Calculated properties

Q: What does r2SCAN+rVV10 shifted to the HSE06 gap give for C₃H₆IN₃S₂ (space group No. 15)?
A: The refractive index at 589 nm (at 52° from a) is 1.73, the refractive index at 589 nm (along b) is 2.10 and the refractive index at 589 nm (at 32° from c) is 2.16.

Task: estimate the r2SCAN result for CaLaIn₂ (space group No. 123).
Answer: width of hyperbolic range 0.00 eV and mean interband ε2 from 800 to 2500 nm 27

Task: estimate the r2SCAN result for ZnInGa₅ (space group No. 123).
Answer: resistivity times mean free path along worst axis 9.61 ×10⁻¹⁶ Ω m²

Task: estimate the r2SCAN result for InGa₃N₄ (space group No. 8).
Answer: shear modulus 91.9 GPa, Young's modulus 235 GPa, Poisson ratio 0.28, density 6.37 g/cm³, hydrostatic bulk modulus 177 GPa and universal anisotropy index 0.13

Task: estimate the r2SCAN result for Na₂LiAuSe₂ (space group No. 72).
Answer: volume 23.5 Å³ per atom

Q: What does r2SCAN give for LaYCu₂O₄ (space group No. 164)?
A: The gap slope with pressure is 5.2 meV/GPa, the calculated gap slope with log volume is -0.59 eV, the calculated least direct gap slope with log volume is -0.28 eV and the hydrostatic bulk modulus is 114 GPa.

Task: estimate the r2SCAN result for Sm₃InS₆ (space group No. 58).
Answer: shear modulus 40.5 GPa, Young's modulus 105 GPa, Poisson ratio 0.29, density 5.63 g/cm³, hydrostatic bulk modulus 83.4 GPa and universal anisotropy index 0.08

Task: estimate the r2SCAN+U+rVV10 result for KPbCoCl5 (space group C2/c).
Answer: largest spin moment within a sphere 2.59 μB